optB88-vdW run on CaPd4In2 [P42/mnm], (100) surface, 11.7 Å film finished: DOS near E_F (about ±0.2 eV) = 0.410 states/eV per atom
optB88-vdW run on tetradymite-type Sb₂SeTe₂, Ge replacing Se, 1 in 7 finished: substitution energy E_sub = 1.88 eV
r²SCAN+rVV10 run on SiTe [No. 164], 2D slab, 1 layer finished: vacuum work function = 3.84 eV
r2SCAN run on Pd₄AuAl [No. 12], neutral Au vacancy, 36-atom cell, from the pure elements finished: defect formation enthalpy ΔH_f = 1.50 eV
r²SCAN+SOC run on Pt₈Te(001) surface [No. 139], 5.9 Å film finished: vacuum work function = 5.41 eV
r2SCAN run on YPd₅Ga [No. 123], Al replacing Ga, 1 in 4 finished: substitution energy E_sub = -0.38 eV
LDA run on SrLaCoH₆(110) surface [No. 216], 7.7 Å film finished: DOS near E_F (about ±0.2 eV) = 0.479 states/eV per atom, spin polarization P close to the Fermi level = 25.40 %, maximum local spin moment = 0.205 μ_B
HSE06 run on SrMg₂Rh(112̄0) surface [No. 160], 4.6 Å film finished: DOS near E_F (about ±0.2 eV) = 0.422 states/eV per atom
HSE06 run on Ca₂MgAu₄Ga₃ [No. 115], neutral Au-on-Ga antisite (4-fold site), 30-atom cell, from the pure elements (remark: doubtful: it includes the strain energy of another functional's geometry) finished: defect formation enthalpy ΔH_f = 0.16 eV
MS-B86bl run on CaMnF6 [Fm-3m], (001) surface, 12.1 Å film finished: conduction band minimum below the vacuum level = 5.39 eV
r2SCAN run on Cu2HgSnTe4 [I-42m], Ge substituting for Te, 1 in 16 finished: substitution energy E_sub = 1.47 eV
optB88-vdW run on HfTiFeIr [No. 216], neutral Hf-on-Ir antisite, 32-atom cell finished: DOS near E_F (about ±0.4 eV) = 0.748 states/eV per atom, spin polarization P close to the Fermi level = 24.67 %, cell spin magnetic moment = 4.486 μ_B, maximum local spin moment = 1.114 μ_B